PBEsol gives Au6InSn (space group Cmmm) a lowest optical phonon at the zone centre (negative if imaginary) of 50.58 cm⁻¹, a reflectance at 589 nm of 73.71 %, a refractive index at 589 nm of 1.881, an extinction coefficient at 589 nm of 4.507 and an extinction coefficient at 193 nm of 1.840.
PBEsol gives Pb3Nb2ZrO9 (space group P-3m1) a lowest optical phonon at the zone centre (negative if imaginary) of -56.69 cm⁻¹.
PET-OMAD-S+D3(BJ) (machine-learned potential) predicts that C4H5N3O5 (space group P-1) has a lowest optical phonon at the zone centre (negative if imaginary) of 73.54 cm⁻¹.
SevenNet-l3i5 (machine-learned potential) gives Ba2PtCuZn6 (space group Fm-3m) a lowest optical phonon at the zone centre (negative if imaginary) of -72.73 cm⁻¹.
PBEsol predicts that PbBiAsS5 (space group P-1) has a lowest optical phonon at the zone centre (negative if imaginary) of 27.81 cm⁻¹, a mean electronic relative permittivity of 10.79 and a long-wavelength refractive index (mean over directions) of 3.285.
Stillinger-Weber (force field) gives CdHgSTe (space group P3m1) (+1% biaxial strain in the (11-20) plane) a lowest optical phonon at the zone centre (negative if imaginary) of 59.58 cm⁻¹.
PET-OMat-S (machine-learned potential) predicts that CeAu2P2 (space group I4/mmm) has a lowest optical phonon at the zone centre (negative if imaginary) of -33.01 cm⁻¹.
PBEsol gives SnSi7 (space group I-42m) a lowest optical phonon at the zone centre (negative if imaginary) of 101.7 cm⁻¹.
PET-OMAD-S (machine-learned potential) gives Sc4SnGeSe2 (space group P2/m) a lowest optical phonon at the zone centre (negative if imaginary) of 76.96 cm⁻¹.
PBEsol gives PtNi6Cu (space group P4/mmm) a lowest optical phonon at the zone centre (negative if imaginary) of 127.8 cm⁻¹.
MACE-MPA-0 (machine-learned potential) gives ScGaTa2O8 (space group Cm) a lowest optical phonon at the zone centre (negative if imaginary) of 72.09 cm⁻¹.
SevenNet-l3i5 (machine-learned potential) predicts that Bi3RuAl2O9 (space group P-3m1) has a lowest optical phonon at the zone centre (negative if imaginary) of -208.1 cm⁻¹.
PET-OMat-S (machine-learned potential) gives Co2Pd3Pt4 (space group C2/m) a lowest optical phonon at the zone centre (negative if imaginary) of 95.35 cm⁻¹.
PBEsol+D3(BJ) predicts that Au2CdSnS4 (space group I-42m) has a lowest optical phonon at the zone centre (negative if imaginary) of -41.76 cm⁻¹.
PET-OMat-S (machine-learned potential) gives RuCuCo (space group Pmm2) a lowest optical phonon at the zone centre (negative if imaginary) of 84.32 cm⁻¹.
rVV10 gives XeC2O4F2 (space group C2/m) a lowest optical phonon at the zone centre (negative if imaginary) of 59.64 cm⁻¹.
MACE-MPA-0 (machine-learned potential) gives Pd5Ni (space group P-62m) a lowest optical phonon at the zone centre (negative if imaginary) of 80.31 cm⁻¹.
PET-MAD-S 1.6 (machine-learned potential) gives Hg3BeS2Se2 (space group Cmm2) a lowest optical phonon at the zone centre (negative if imaginary) of 19.88 cm⁻¹.
PET-OMAD-S (machine-learned potential) gives MgHg2Be2Te5 (space group R3m) a lowest optical phonon at the zone centre (negative if imaginary) of 10.31 cm⁻¹.
PET-OMat-S+D3(BJ) (machine-learned potential) predicts that Na2LiAg3C6 (space group R32) has a lowest optical phonon at the zone centre (negative if imaginary) of 29.97 cm⁻¹.
PET-OMat-S (machine-learned potential) gives Ru2O3 (space group Cmcm) a lowest optical phonon at the zone centre (negative if imaginary) of -125.0 cm⁻¹.
MACE-MPA-0 (machine-learned potential) predicts that La2ErAg (space group I4/mmm) has a lowest optical phonon at the zone centre (negative if imaginary) of 40.78 cm⁻¹.
MACE-MPA-0 (machine-learned potential) predicts that MgC4O4 (space group I4_1/amd) has a lowest optical phonon at the zone centre (negative if imaginary) of -94.35 cm⁻¹.
PET-MAD-S 1.6 (machine-learned potential) gives Pb3HgS4 (space group P4/mmm) a lowest optical phonon at the zone centre (negative if imaginary) of -35.94 cm⁻¹.